{"formula": "intermetallic Ti2RhPtGa2", "sg": "#187", "case": "(0001) in-plane biaxial strain of +2.4%, no out-of-plane cell relaxation", "xc": "GGA-PBEsol", "density of states within about 0.2 eV of the Fermi level [states/eV per atom]": 0.551, "energy relative to the unstrained cell [meV/atom]": 22.70, "mean in-plane stress, positive in tension [GPa]": 9.796}
{"formula": "γ-titanium aluminide", "sg": "#123", "xc": "mBEEF", "density of states within about 0.2 eV of the Fermi level [states/eV per atom]": 1.118, "mean Fermi velocity [10⁵ m/s]": 2.955}
{"formula": "intermetallic Mg4IrCu", "sg": "#97", "case": "under an applied pressure of 10 GPa", "xc": "AM05", "density of states within about 0.2 eV of the Fermi level [states/eV per atom]": 0.211}
{"formula": "intermetallic Ti4CuAg", "sg": "#65", "xc": "r2SCAN+rVV10", "density of states within about 0.2 eV of the Fermi level [states/eV per atom]": 0.469}